Within r²SCAN, self-trapped holes (a peroxide at charge +2) in amorphous Ga-Zn oxide (Ga:Zn = 2:1) (mean across valence-band-edge sites) (remark: a learned potential made the glass; not checked against measurements, and a related check on crystals missed) is found to have a transition level below conduction band (+2/0) of 2.14 eV and a transition level above valence band (+2/0) of -0.26 eV.

Within DD-PBE0 on HSE06 geometries, a nearest-neighbor Mg$_\text{Zr}$–V$_\text{O}$ pair in baddeleyite (ZrO$_2$) (charge state -1, total spin 1/2, O site with CN = 3 (avg. O–Zr 2.09 Å), point group ≈ C1) is found to have a net spin on all the Mg atoms of 0.05 electrons, a net spin on all the O atoms of 0.29 electrons and a net spin on all the Zr atoms of 0.65 electrons.

Within harmonic transition-state theory on r²SCAN+rVV10//rev-vdW-DF2, *MoOCl$_3$ → *MoCl$_3$ + *O on Mo(110) predosed with aluminum to 14.3 atoms nm⁻² (periodic surface cell of 1.12 square nanometres) (remark: the same calculation in rev-vdW-DF2 missed its lab check on clean surfaces' barriers; may be too fast, as any rise to the separated fragments isn't counted; further bonds break past the saddle) is found to have a log10 of the reaction probability per collision from the gas (300 °C) of 0.0.

the H interstitial near the amorphous Al$_2$O$_3$/monolayer MoS$_2$ interface (0.3 Å into the monolayer MoS2 from interface 2, bonded to 1 O at charge +1, bonded to 1 S at charge -1, Fermi level at the VBM of monolayer MoS2, against H2 molecules) was studied in HSE06+D3(BJ) (remark: one site in one model; includes a wider rearrangement of the stack; its depth differs with its charge; not checked against measurements), where its formation energy (charge +1) equals -3.83 eV.